{"compound": "Al substituting for Sc at the coincidence interface of Al3Sc(111) with Ru(0001)", "system": "one antisite atom per 0.87 nm², matched at 3:13 surface cells, rotated by 16.1°, Ru strained by 2.7% and 2.7%", "method": "DFT-r2SCAN", "remark": "not checked against measurements; an idealized interface, with no sites tried inside the Ru; the conductor would break within itself first", "free-surface segregation energy from a substitutional site in bulk Al3Sc (negative if bound) (antisite atom on the Ru fracture surface) [eV]": -0.86}